α-gallium nitride, point defect Ni<sub>i</sub>, net spin moment: 1 μB for charge +1, 0 μB for charge 0 by r²SCAN + one-dimensional multiphonon theory with HSE06 coupling (remark: from an extrapolated curve; depends on where the coupling is taken; such values missed their lab check badly, and real capture can be far faster) -> direct multiphonon capture cross-section at 300 K (hole capture at charge 0) 7.3e-17 cm²
monoclinic hafnium oxide (P2<sub>1</sub>/c), V<sub>O</sub>-Sn<sub>Hf</sub> complex, on O bonded to 3 Hf at 2.08 Å on average, magnetization 0 μB per cell at charge +2 and 1 μB per cell at charge +1, not the lowest-energy form at charge +2 by r²SCAN + one-dimensional multiphonon theory with HSE06 coupling (remark: one charge is never the lowest (negative U); other routes probably dominate; depends on where the coupling is taken; such values missed their lab check badly, and real capture can be far faster) -> direct multiphonon capture cross-section at 300 K (electron capture at charge +2) 3.5e-17 cm²
4H-silicon carbide, V<sub>C</sub>-Ti<sub>Si</sub> complex, C_h–Si_k site pair, total magnetization 0 μ_B (q = +2) and 1 μ_B (q = +1) by HISS + one-dimensional multiphonon theory with HSE06 coupling (remark: such values missed their lab check badly, and real capture can be far faster) -> direct multiphonon capture cross-section at 300 K (hole capture at charge +1) 7e-22 cm²
diamond cubic silicon, point defect Mn<sub>Si</sub>, net spin moment: 3 μB for charge 0, 4 μB for charge -1 by r²SCAN + one-dimensional multiphonon theory with HSE06 coupling (remark: may be a broken-symmetry spin state; the carrier changes its orbital on the way; from an extrapolated curve; other routes probably dominate; such values missed their lab check badly, and real capture can be far faster) -> direct multiphonon capture cross-section at 300 K (electron capture at charge 0) 1.2e-17 cm²